DFT (PBEsol) predicts that Fe$_{5}$Si$_{3}$U [No. 123] (remark: doubtful) has a density of states N(E) averaged over approximately E$_{F}$ ± 0.2 eV of 0.953 states/eV per atom, a spin polarization P close to the Fermi level of -39.44 %, a G$_{VRH}$ of 124.2 GPa, an aggregate Young's modulus Y (VRH) of 310.4 GPa, a second-order elastic constant C$_{11}$ of 358.6 GPa and a second-order elastic constant C$_{12}$ of 110.5 GPa.